LuPaO$_{4}$ (No. 123) by r²SCAN shifted to the HSE06 gap -> long-wavelength limit of the optical refractive index n$_{∞}$ 2.15, electronic contribution to the dielectric constant 4.64, optical constant n at 589 nm 2.20, long-wavelength Δn 0.039, Δn at 589 nm 0.045, constringence 34
Zr$_{2}$Cr$_{3}$Fe (No. 38) by DFT (r2SCAN) -> second-order elastic constant C$_{44}$ 60.0 GPa, second-order elastic constant C$_{55}$ 47.3 GPa, second-order elastic constant C$_{66}$ 35.0 GPa